Simulation summary

RPBE ΔSCF on r2SCAN+rVV10 geometries predicts that a surface Ru atom (bonded to 2 H and 9 Ru, and to N of the adsorbate; 0.1 Å above the adsorbate-free surface's top heavy atom; one of 2 alike) beside intact adsorbed Al(NMe2)3 on Ru(0001) slab with H adatoms in threefold fcc sites at full monolayer coverage (θ = 0.99 nm⁻²) (remark: its lab check passed, but had no case like this; a bond of the surface opens) has a Ru 3d5/2 BE (vs. E_F, one-point calibration to experiment) of 279.89 eV and a XPS chemical shift of Ru 3d5/2 from the substrate component of -0.10 eV.
r2SCAN ΔSCF on r2SCAN+rVV10 geometries predicts that a surface Ru atom (bonded to 6 Al and 4 Ru, and to 2 C of the adsorbate; 0.2 Å above the adsorbate-free surface's top heavy atom; one of 3 alike) beside intact adsorbed (benzene)(1,3-cyclohexadiene)ruthenium on clean (110)-oriented RuAl surface (θ = 1.00 nm⁻²) (remark: its lab check passed, but had no case like this; partly dissociated, with a bond stretched by over 18%; its calibration, in a metal, may not carry over; at best metastable, as a reacted form is lower) has a Ru 3d5/2 BE (vs. E_F, one-point calibration to experiment) of 279.00 eV.